Simulation summary

Task: estimate the MACE-MPA-0 (machine-learned potential) result for Cu8GaSi2 (space group Immm).
Answer: volume per atom 12.8 Å^3/atom

Task: estimate the hybrid DFT (HSE06) result for selenium incorporated on the arsenic sublattice (site 1 of 2) in monoclinic ordered AlP<sub>0.4</sub>As<sub>0.6</sub> (space group C2, no. 5) (16.7% Se).
Answer: calculated ε(lowest unoccupied) − ε(highest occupied) 0.000 eV

Task: estimate the DFT (r2SCAN) result for a neutral tantalum-site vacancy in tetragonal HfO<sub>6</sub>ScTa (space group P4<sub>2</sub>nm, no. 102) (36-atom cell).
Answer: total magnetic moment per cell 5 μ_B and largest atomic spin magnetic moment 1.099 μ_B

Q: What does SevenNet-0 (machine-learned potential) give for NaReF6 (space group Fm-3m)?
A: The modulus of rigidity (Hill average) is 9.19 GPa, the Hill-averaged Young's modulus is 24.64 GPa, the c<sub>11</sub> is 49.61 GPa, the c<sub>12</sub> is 13.95 GPa, the c<sub>44</sub> is 5.69 GPa and the ν<sub>VRH</sub> is 0.341.

Task: estimate the r2SCAN+SOC result for the (001) surface plane of pyroxene-type BiGaO<sub>3</sub> (9.9 Å film).
Answer: VBM depth below vacuum 4.86 eV

Task: estimate the GFN1-xTB (tight binding) result for a neutral nitrogen-site vacancy (site 3 of 4) in trigonal AsB<sub>3</sub>N<sub>2</sub> (space group P3m1, no. 156) (48-atom cell).
Answer: density of electronic states g(E) within roughly 0.4 eV on either side of the Fermi level 0.063 states/eV per atom

Q: What does DFT-PBEsol give for triclinic Co<sub>2</sub>Hf<sub>4</sub>SbSn (space group P-1, no. 2)?
A: The volume per atom is 18.9 Å^3/atom.

Task: estimate the DFT (LDA) result for titanium incorporated on the molybdenum sublattice in wolframite-type MoNiO<sub>4</sub> (1 in 8) (remark: not the ground state).
Answer: total magnetic moment per cell 14.1 μ_B and largest atomic spin magnetic moment 1.439 μ_B